Simulation summary

r2SCAN+U+rVV10 predicts that the (10-10) surface of RbVBr3 (space group P63cm) (ending in half a plane of Br over RbVBr) has a surface energy of 0.25 J/m2. r2SCAN predicts that AlB2-type NbB2(10-11) (outermost layer B, subsurface Nb) has a surface energy of 1.81 J/m2. r2SCAN predicts that LaAg2Si2(101) (space group I4/mmm) (outermost layer a half-occupied layer of La, subsurface Ag) has a surface energy of 1.29 J/m2. r2SCAN+rVV10 gives GeIrS3(001) (space group P2_1/m) (outermost layer S, subsurface S and Ge) a surface energy of 0.18 J/m2. r2SCAN predicts that BaZnP2O7(001) (space group P-1) (outermost layer BaO, subsurface 2 O) has a surface energy of 0.71 J/m2. r2SCAN+U predicts that the (001) surface of ZnFeAlO4 (space group Imma) (ending in half a plane of Al2O4 over Zn) has a surface energy of 2.25 J/m2. r2SCAN+rVV10 gives the (100) surface of Ba2YInSe5 (space group Cmc21) (ending in Ba2YInSe5 over Ba2YInSe5) a surface energy of 0.89 J/m2. r2SCAN predicts that monoclinic NiP2(20-1) (space group C2/c) (outermost layer P, subsurface Ni) has a surface energy of 1.36 J/m2. r2SCAN predicts that SrTm2O4(001) (space group Pnma) (outermost layer O, subsurface O and Sr) has a surface energy of 1.15 J/m2. r2SCAN gives the (100) facet of Sc2VO4(AsO4) (space group I-4m2) (outermost layer 2 O, subsurface Sc2VO4As) a surface energy of 0.66 J/m2. r2SCAN gives Ag3SnP7(001) (space group P2_1/m) (outermost layer 3 Ag, subsurface 3 P) a surface energy of 0.51 J/m2. r2SCAN+rVV10 predicts that Ba8IrO2(010) (space group C2/m) (outermost layer 2 Ba, subsurface Ba4IrO2) has a surface energy of 0.30 J/m2. r2SCAN gives the (11-20) surface of Mg3BN3 (space group P63/mmc) (ending in Mg3BN3 over Mg3BN3) a surface energy of 1.20 J/m2. r2SCAN gives Sc5TiN6(131) (space group C2/m) (outermost layer Sc5TiN6, subsurface Sc5TiN6) a surface energy of 1.38 J/m2. r2SCAN predicts that chalcopyrite-type CuPN2(102) (outermost layer N, subsurface Cu2P2N2) has a surface energy of 1.64 J/m2. r2SCAN predicts that α-ZrSi(210) (space group Pnma) (outermost layer Si, subsurface Zr) has a surface energy of 1.57 J/m2.